{"compound": "monoclinic ordered Sn0.3Ge0.4Si0.3", "space_group": "Cm, monoclinic", "system": "point defect P_Si (site 2 of 3), 1 of 9 replaced", "method": "r2SCAN", "average bond length at the dopant site (4 nearest neighbors) [angstrom]": 2.560}
{"compound": "cubic LiAg3Cl4", "space_group": "P-43m, cubic", "system": "point defect Mg_Ag, 16.7% Mg substitution", "method": "PBE", "average bond length at the dopant site (4 nearest neighbors) [angstrom]": 2.407, "volume change per atom [%]": 1.180}
{"compound": "tetragonal tin carbide", "space_group": "I-4m2, tetragonal", "system": "point defect Ga_Sn, -1.5% biaxial strain in the (001) plane, 1/16 doping", "method": "PBEsol", "remark": "doubtful", "average bond length at the dopant site (4 nearest neighbors) [angstrom]": 2.059}
{"compound": "Mg2Cd2HgTe5", "space_group": "R3m", "system": "Sb substituting for Cd (site 1 of 2), 25% Sb", "method": "PBEsol", "average bond length at the dopant site (4 nearest neighbors) [angstrom]": 3.066, "volume change per atom [%]": 0.035}
{"compound": "moissanite-6H (silicon carbide)", "system": "point defect Ga_Si (site 1 of 3), 1 of 24 replaced", "method": "PBEsol", "remark": "doubtful", "average bond length at the dopant site (4 nearest neighbors) [angstrom]": 1.990}
{"compound": "kesterite-type CZTS", "system": "point defect Ga_Sn, 1 of 4 replaced", "method": "PBEsol", "remark": "doubtful", "average bond length at the dopant site (4 nearest neighbors) [angstrom]": 2.302}
{"compound": "Li2PtH4", "space_group": "I4/mmm", "system": "In substituting for Pt, 1 in 4", "method": "PBEsol", "average bond length at the dopant site (4 nearest neighbors) [angstrom]": 1.773, "volume change per atom [%]": 7.485}
{"compound": "TiSiC2", "space_group": "P63mc", "system": "Sb substituting for Ti, 25% Sb", "method": "PBEsol", "remark": "doubtful", "average bond length at the dopant site (4 nearest neighbors) [angstrom]": 2.167}